[HISS] O vacancy with added H and Cl near the interface of SiO2 on Si0.75Ge0.25(001) strained to Si, in the Si₀.₇₅Ge₀.₂₅, 0.3 Å away from interface 1 (remark: one site in one model; not checked against measurements): energy of the passivation reaction with H₂ and Cl₂ molecules as atom reservoirs, Fermi level at the mid-gap of Si₀.₇₅Ge₀.₂₅, exothermic < 0 = -2.08 eV, passivation reaction energy (negative if exothermic) from HCl (Fermi level at mid-gap of Si0.75Ge0.25) = -1.06 eV